Computed values

1. Fd-3m Si(110) on Pbam Bi2Al4O9(010): r2SCAN+rVV10 with HSE06 band edges valence offset (film less substrate) 2.56 eV, conduction offset (film less substrate) -0.186 eV
2. F-43m ZnTe(100) on F-43m CuI(100), fit 2: r2SCAN+rVV10 with HSE06 band edges valence offset (film less substrate) -0.350 eV, conduction offset (film less substrate) -0.872 eV
3. GaAs(110) on a monoclinic Al2O3(100) substrate, lattice match 2: r2SCAN+rVV10 with HSE06 band edges valence offset (film less substrate) 2.47 eV, conduction offset (film less substrate) -2.86 eV [measured: the interface of GaAs with Al2O3: valence band offset 3.67 eV (GaAs's edge is the higher, film, HR-XPS core-level), conduction band offset 2.09 eV (Al2O3's edge is the higher, (100) face, ALD film on S-passivated n-GaAs, XPS and energy loss)]
4. Fm-3m KCl(100) on R-3m KLaO2(0001): r2SCAN+rVV10 with HSE06 band edges valence offset (film less substrate) -3.12 eV, conduction offset (film less substrate) -1.65 eV
5. trigonal GeO2(10-11) on a CaO(100) substrate: r2SCAN+rVV10 with HSE06 band edges valence offset (film less substrate) -1.95 eV, conduction offset (film less substrate) -1.83 eV
6. ThCl4(001) on a SiC(100) [F-43m] substrate: r2SCAN+rVV10 with HSE06 band edges valence offset (film less substrate) -2.45 eV, conduction offset (film less substrate) 0.406 eV
7. CaTe(100) on a PbTe(100) substrate, lattice match 2: r2SCAN+rVV10 with HSE06 band edges valence offset (film less substrate) -0.184 eV, conduction offset (film less substrate) 1.46 eV
8. Fm-3m SrO(100) on Fd-3m La2Zr2O7(110): r2SCAN+rVV10 with HSE06 band edges valence offset (film less substrate) 0.618 eV, conduction offset (film less substrate) -0.154 eV
9. SrSe(100) on a MgSe2(100) substrate: r2SCAN+rVV10 with HSE06 band edges valence offset (film less substrate) -0.729 eV, conduction offset (film less substrate) -0.454 eV
10. CaS(100) on a BaTe(100) substrate: r2SCAN+rVV10 with HSE06 band edges valence offset (film less substrate) -0.844 eV, conduction offset (film less substrate) 0.508 eV
11. Ar(100) on a monoclinic Al2O3(100) substrate: r2SCAN+rVV10 with HSE06 band edges valence offset (film less substrate) -3.06 eV, conduction offset (film less substrate) 0.715 eV
12. PbSe(100) on a KMnF3(100) substrate: r2SCAN+rVV10 with HSE06 band edges valence offset (film less substrate) 1.34 eV, conduction offset (film less substrate) -3.43 eV